According to one-shot HSE06 on r²SCAN+rVV10 orbitals and geometries, a free-standing (111) film of 5 cation layers cut from cubic (Fm-3m) ZrO2 (at -3% biaxial strain, bare, held to its symmetry) (remark: not checked against measurements; keeps its phase only while its symmetry is held; the k-mesh can miss a band edge) has a mean ionization potential (IP) of the top and bottom surfaces of 8.23 eV, an electron affinity χ (two-surface average) of 2.88 eV and a computed E$_{gap}$ (counting any surface states) of 5.35 eV.
At the transition-state theory on optB88-vdW//r²SCAN+rVV10 level, Mo(CO)6 adsorbed on a full inhibitor layer of acetylacetone (enol) (bound by Hacac + NH2* → C5H7O2* + NH3; 3.4 per nm²) on a-Si$_{3}$N$_{4}$ surface bearing 4.3 NH$_{2}$ groups and 4.3 NH groups per nm² (1.16 nm² cell) (remark: not checked against measurements; one patch of a glass that a learned potential made; the slab has a lower form; with estimated vibrations) shows an activation energy for molecular desorption from the Arrhenius equation at 250 °C of 0.51 eV, a base-10 logarithm of the rate constant for desorption of the intact molecule in s⁻¹ at 150 °C of 10.3, a base-10 logarithm of the rate constant for desorption of the intact molecule in s⁻¹ at 250 °C of 11.5 and a base-10 logarithm of the rate constant for desorption of the intact molecule in s⁻¹ at 350 °C of 12.3.
According to DFT-PBEsol, W at the (20-21)[1-210] symmetric tilt grain boundary in hcp Ru (one solute atom per 0.72 nm²) (remark: the same calculation in r2SCAN missed its lab check) has a minimum segregation energy over all sites, relative to a substitutional site in bulk Ru (negative if bound) of -0.24 eV.
At the r²SCAN on r²SCAN+rVV10 geometries level, a surface Si atom (bonded to 3 Co and Si, and to Mo of the adsorbate; 0.1 Å above the adsorbate-free surface's top heavy atom) beside intact adsorbed Mo(CO)6 on bare CoSi2(111), ending in a Si-Co-Si trilayer (coverage 0.91 per nm²) (remark: at best metastable, as a reacted form is lower) shows an initial-state Bader charge of Si (no core hole) of 0.47 e and a final-state partial charge on Si from Bader analysis, including the charge of the core hole of -0.41 e.
According to dielectric-dependent r²SCAN hybrid on r²SCAN geometries, interstitial Al at the Frank partial of vacancy type in silicon (Si) (Fd$\bar{3}$m, #227) (Burgers vector 1/3⟨111⟩, line along ⟨110⟩, fault plane (111), core structure: 5/7 ring, with every atom fourfold, one defect per 15.4 Å of line) (remark: the same calculation in r2SCAN missed its lab check) has an E$_{b}$ to the dislocation (E$_{b}$ > 0 attractive), E$_{F}$ at midgap, q$_{core}$ = 0, q$_{bulk}$ = +1 of 1.67 eV.
According to r²SCAN-D4//ωB97X-D3(BJ), the gas-phase dissociative ionization e⁻ + GaHFCl → GaHCl⁺ + F + 2 e⁻ (remark: not checked against measurements) has a thermochemical threshold at 0 K of 13.04 eV.
According to DFT-HSE06, a-HfO$_{2}$/a-InGaZnO$_{4}$ interface with a nearby oxygen vacancy (0.7 Å into the amorphous HfO2 from interface 2, at a site bonded to 2 Hf + 1 Zn) (remark: one site in one model; one charge is only metastable; a lower structure may be missing; this method missed its lab check; includes rebonding) has a 1D configuration coordinate offset ΔQ, charge states +2/0 of 18.5 amu^½ Å.
According to r²SCAN with HSE06 band edges + a polaron self-interaction correction, interstitial C in B-Nb2O5 (C2/c) (in the growth that favours it most, with chemical potentials relative to the elements of 0 eV for C) (remark: a lower state may be missing; not checked against measurements) has a defect formation energy of the +3 charge state for E$_{F}$ at the valence band edge of -6.38 eV.
According to rev-vdW-DF2, a 5-atom Pt cluster on monolayer WSe2 (lowest form found, unreacted with the surface) (remark: the same calculation in r2SCAN+rVV10 missed its lab check; a cluster changed between flat and heaped in this method; the flat form may be barely stable, or a saddle) has a binding energy per atom relative to isolated adatoms (positive = bound) of 1.12 eV, a dissociation energy for loss of one atom as an isolated adatom of 1.37 eV, an energy per metal atom referenced to the bulk phase of the metal of 2.11 eV and an energy to split into supported clusters of 3 and 2 atoms of 2.85 eV.
At the ωB97M-V//ωB97X-D3(BJ) level, the gas-phase dissociation RuCl4⁺ → RuCl3⁺ + Cl (remark: not checked against measurements) shows a fragmentation energy at 0 K of 2.26 eV.
At the r²SCAN + harmonic transition-state theory level, an O vacancy near the interface of HfO2/SiO2 on Si(110) (0.3 Å into the amorphous SiO2 from interface 1, the upper (110) face of Si against SiO2, total charge 0, reaction: Si-Si + H2 → Si-H + H-Si) (remark: one path at one site in one model; only H's modes are counted; no tunnelling; not checked against measurements) shows a KIE (k$_{H}$/k$_{D}$) of the forward reaction at 125 °C of 1.5, a KIE (k$_{H}$/k$_{D}$) of the forward reaction at 400 °C of 1.6, a ratio of reverse rate constants for H and D, k$_{r}$(H)/k$_{r}$(D), at 125 °C of 1.7 and a ratio of reverse rate constants for H and D, k$_{r}$(H)/k$_{r}$(D), at 400 °C of 1.4.
According to DFT-PBEsol, the Σ3 [1$\bar{1}$0] asymmetric tilt CSL boundary joining the (55$\bar{1}$) and (117) planes in diamond-cubic germanium (remark: not checked against measurements; may depend on the cell's size) has a grain-boundary energy, γ$_{GB}$ of 0.369 J m⁻².